| crystal | symmetry | system | method | calculated band gap [eV] |
|---|---|---|---|---|
| Bi₂SeTe₂ | - | sheet | HSEsol | 1.4 |
| Al₃PAsSb | #156 | +2% [11-20] uniaxial strain, lateral dimensions fixed | GW (G0W0 from PBE) | 1.0 |